Calculated properties

1. Mo diffusion along the Σ3(112)[11̄0] symmetric tilt GB in fcc Rh: RPBE (remark: the same calculation in r2SCAN missed its lab check) Mo_Rh–V_Rh pair migration barrier along [11̄0] 1.18 eV, Mo_Rh–V_Rh pair migration barrier along [111̄] 1.29 eV, molybdenum interstitial or interstitialcy migration barrier in the [11̄0] direction 0.74 eV, molybdenum interstitial or interstitialcy migration barrier in the [111̄] direction 0.78 eV
2. Mo diffusion along the Rh(111)/N-terminated TiN(111) coincidence interface, commensurate 16:13 interface supercell, rotated 13.9°, TiN strained -0.4%/-0.4%: DFT (PBEsol) (remark: the same calculation in r2SCAN missed its lab check; an idealized interface) Mo_Rh–V_Rh pair migration barrier along [1̄01] 2.65 eV, Mo_Rh–V_Rh pair migration barrier along [12̄1] 2.65 eV